DFT results

With r²SCAN, we obtain for CaAlZr6N8 [R3m] a contrast of the reflectance between polarisations at 800 nm of 0 points.
With r²SCAN, we obtain for the (210) face of radium zirconium titanium oxide (Ra₂ZrTiO₆) [No. 225] a surface energy of 1.04 J/m².